At the rev-vdW-DF2 level, niobium disulphide (#164) (remark: doubtful: it includes the strain energy of another functional's geometry) shows a formation energy of -1.2 eV per atom. As measured, NbS2 (phase not stated) has a formation enthalpy of -356 kJ/mol (298.15 K).